Computed values

1. CH3CH2CH2C* → CH3CH2CHC* + H* on Al/Cu-terminated θ-CuAl2(101): rev-vdW-DF2 breaking C-H bond distance at the TS 1.51 Å, rigid-slab imaginary frequency at the first-order saddle point, given as a positive number 1003 1/cm, q_ads(TS), net Bader charge -1.72 e, zero-point energy correction to the forward activation energy -0.15 eV
2. structurally rearranged, initially clean (001) face of monoclinic HfO2 that has adsorbed 11.4 HBr molecules per square nanometer, removal of one surface atom as HfBr4(g), cell area 1.05 nm²: r2SCAN+rVV10 (remark: not checked against measurements; a rebuilt layer, which a real surface needn't reach; an upper bound) E_removal (easiest site found, any ligands from the surface) 2.50 eV
3. bare Si(100)-p(2×2) surface with asymmetric dimers, one impact of a neutral 75 eV Ar atom, 0 K slab, normal-incidence trajectory whose line lies 1.79 Å from one Si at the top and 0.84 Å from another Si 1.4 Å under the top: r2SCAN+rVV10 on r2SCAN geometries (remark: not checked against measurements; the slab is thin for this impact; not converged with the k-mesh; one trajectory, not a mean) lasting change in total energy on going from the undisturbed target and free incident particle to the relaxed target plus any departed particles at rest 12.64 eV
4. zinc-blende SiGe in F-43m, Cu on Si's site, an ordered alloy, net spin 1 μB at charge -2 and 0 μB at charge -3: HSE06 (remark: such barriers missed their lab check, and real ones can be far lower) classical thermal barrier for electron capture from the 1D configuration-coordinate model, starting charge state -2 0.01 eV, Marcus activation energy for electron capture by the defect in charge state -2 0.01 eV, Marcus barrier height for hole trapping at the defect with charge -3 1.85 eV